Computed values

NiPt2Pd (space group P4/mmm, tetragonal) by DFT-PBEsol → density of states within about 0.2 eV of the Fermi level 1.397 states/eV per atom, mean Fermi velocity 3.195 10⁵ m/s, spin polarisation near the Fermi level -23.72 %, shear modulus (Hill average) 89.34 GPa, Young's modulus (Hill average) 239.0 GPa, elastic constant C11 404.4 GPa
V4WFe (space group Cmmm) by AM05 → density of states within about 0.2 eV of the Fermi level 0.546 states/eV per atom
La2CoSn (space group R3m, rhombohedral) by r²SCAN+rVV10 (remark: doubtful: the average over energy may be far from the value at the Fermi level itself, and can even change the other way) → density of states within about 0.2 eV of the Fermi level 0.869 states/eV per atom
MgNbZn2 (space group Fm-3m, cubic) by DFT (LDA) → density of states within about 0.2 eV of the Fermi level 0.927 states/eV per atom, mean Fermi velocity 2.954 10⁵ m/s
BaV2P2 (space group I4/mmm) by r²SCAN+SOC → density of states within about 0.2 eV of the Fermi level 0.622 states/eV per atom
Al2Rh (space group Pmmm, orthorhombic) by r²SCAN+D3(BJ)-ATM+SOC → density of states within about 0.2 eV of the Fermi level 0.275 states/eV per atom
V3Ir5 (space group Amm2, orthorhombic) by MS-B86bl → density of states within about 0.2 eV of the Fermi level 0.744 states/eV per atom
RuRh3Al4 (space group P4/mmm, tetragonal), fixed RuCo3Al4 cell by HISS → density of states within about 0.2 eV of the Fermi level 0.117 states/eV per atom
Ag2SnTe3 (space group Imm2) by mBEEF → density of states within about 0.2 eV of the Fermi level 0.119 states/eV per atom
Zr5Co (space group P4/mmm, tetragonal), fixed Ti5Co cell by DFT-PBEsol → density of states within about 0.2 eV of the Fermi level 0.876 states/eV per atom
LaAuZn2Ga (space group Imm2, orthorhombic) by r²SCAN-L → density of states within about 0.2 eV of the Fermi level 0.583 states/eV per atom
InGaNBi (space group P3m1, trigonal) by rMS-RPBEl → density of states within about 0.2 eV of the Fermi level 0.250 states/eV per atom
MoNi (space group P2_1/m, monoclinic) by DFT-r2SCAN → density of states within about 0.2 eV of the Fermi level 0.869 states/eV per atom, shear modulus (Hill average) 91.25 GPa, Young's modulus (Hill average) 244.8 GPa, Poisson's ratio (Hill average) 0.342, longitudinal speed of sound in a polycrystal 6.169 km/s, transverse speed of sound in a polycrystal 3.026 km/s
La2CdCuSi2 (space group P-6m2, hexagonal) by vdW-DF3-opt2 → density of states within about 0.2 eV of the Fermi level 0.807 states/eV per atom
orthorhombic CrB, [100]–[010] shear strain: +2.4% by WC → density of states within about 0.2 eV of the Fermi level 0.673 states/eV per atom, mean Fermi velocity 3.386 10⁵ m/s
SnSe (space group P6_3mc, hexagonal), fixed GeSe cell by r²SCAN+rVV10 → density of states within about 0.2 eV of the Fermi level 0.303 states/eV per atom
K3NaN4F2 (space group Cm, monoclinic) by BEEF-vdW → density of states within about 0.2 eV of the Fermi level 0.469 states/eV per atom
Sc2LiGa3 (space group P3m1, trigonal) by DFT-PBEsol → density of states within about 0.2 eV of the Fermi level 0.336 states/eV per atom, shear modulus (Hill average) 55.85 GPa, Young's modulus (Hill average) 134.1 GPa, elastic constant C11 148.7 GPa, elastic constant C12 48.91 GPa, elastic constant C13 38.36 GPa
Hf2TaIn (space group P4/mmm) by rSCAN → density of states within about 0.2 eV of the Fermi level 0.819 states/eV per atom, mean Fermi velocity 3.964 10⁵ m/s
Hf2Si (space group I4/mcm) by DFT-PBEsol → density of states within about 0.2 eV of the Fermi level 0.416 states/eV per atom
Ag4Zn2InGa (space group Cmmm, orthorhombic), under uniaxial strain of +1.5% in the [001] direction, other dimensions fixed by DFT-PBEsol → density of states within about 0.2 eV of the Fermi level 0.283 states/eV per atom
Ta6MoRh (space group Cmmm, orthorhombic) by r²SCAN-L → density of states within about 0.2 eV of the Fermi level 0.735 states/eV per atom
rhombohedral Bi, under uniaxial strain of +1.5% in the [1-100] direction by BEEF-vdW → density of states within about 0.2 eV of the Fermi level 0.111 states/eV per atom, energy relative to the unstrained cell 0.999 meV/atom, uniaxial stress, positive in tension 0.577 GPa
HfB (space group Cmcm) by DFT-HSE06 → density of states within about 0.2 eV of the Fermi level 0.322 states/eV per atom, mean Fermi velocity 6.613 10⁵ m/s
TaZr2MoP4 (space group Pmm2, orthorhombic) by DFT-r2SCAN → density of states within about 0.2 eV of the Fermi level 0.590 states/eV per atom
GeNb2SiSb2 (space group P-4m2, tetragonal) by DFT-r2SCAN → density of states within about 0.2 eV of the Fermi level 0.182 states/eV per atom, Drude plasma energy (mean over directions) 2.302 eV, Drude plasma energy (in the basal plane) 2.365 eV, Drude plasma energy (along c) 2.172 eV, resistivity times mean free path, ρλ (mean over directions) 47.13 10⁻¹⁶ Ω m², resistivity times mean free path, ρλ (in the basal plane) 42.16 10⁻¹⁶ Ω m²
Ti3C2N (space group P-3m1, trigonal) by DFT (LDA) → density of states within about 0.2 eV of the Fermi level 0.238 states/eV per atom
PtIr (space group Pmmn, orthorhombic) by HISS → density of states within about 0.2 eV of the Fermi level 0.698 states/eV per atom, mean Fermi velocity 5.505 10⁵ m/s
SrNiCu2 (space group R3m, rhombohedral) by DFT-r2SCAN → density of states within about 0.2 eV of the Fermi level 0.454 states/eV per atom, mean Fermi velocity 5.495 10⁵ m/s
Ti2SSeTe2 (space group P3m1, trigonal) by DFT-PBEsol → density of states within about 0.2 eV of the Fermi level 0.660 states/eV per atom
Ca2Ni (space group I4/mcm), on the lattice of Ca2Rh by HISS+SOC → density of states within about 0.2 eV of the Fermi level 0.437 states/eV per atom
ZrNi6Al (space group P4/mmm, tetragonal), -3% (110) biaxial strain by vdW-DF-cx → density of states within about 0.2 eV of the Fermi level 0.661 states/eV per atom